At the PET-OMat (a learned potential that was trained on PBE), at its own relaxed structure and not DFT's level, cubic TiRu2Ge (Fm-3m) shows a cell volume per atom of 14.0 Å^3/atom.